amorphous TiSi2O6, reaction Ti-O + H2O → Ti-OH + H-O of one molecule with one Ti-O bond, at one 1.81 Å bond picked as typical, with the attacked Ti bonded to 4 O, and the leaving O to 1 Si and 1 Ti at an angle of 155° to the bond; transition-state theory on r²SCAN+rVV10 (remark: not checked against measurements; a learned potential made the glass; other bonds change too; the attacked bond doesn't fully break; no tunnelling or back reaction); log10 prefactor (s⁻¹, incl. ZPE term, 25 °C): 14.7; log10 prefactor (s⁻¹, incl. ZPE term, 400 °C): 13.6; log10 prefactor (s⁻¹, incl. ZPE term, 900 °C): 13.3